DFT results

In4Si3GeO14 in P1, triclinic | optB88-vdW (remark: doubtful: it includes the strain energy of another functional's geometry) | mixing energy relative to In2Si2O7 and In2Ge2O7 in the P21/c structure: 4.147 meV per atom